According to PET-MAD-S 1.6 (machine-learned potential), fergusonite LuNbO4 [C2/c] (-1% biaxial strain in the (001) plane) has an average volume per atom of 12 Å^3/atom.
At the hybrid DFT (HSE06) level, Ca2Au2PSb [P3m1] (under an applied pressure of 2 GPa) shows an average volume per atom of 23 Å^3/atom.
According to DFT-PBEsol, LiZnP [P63mc] has a bulk modulus of 72 GPa.
At the DFT-PBEsol level, CrPd2Zn [Fmmm] shows a longitudinal acoustic velocity (polycrystalline average) of 5.036 km/s, an aggregate shear-wave velocity V_S of 2.600 km/s and a Θ_D (elastic) of 360.1 K.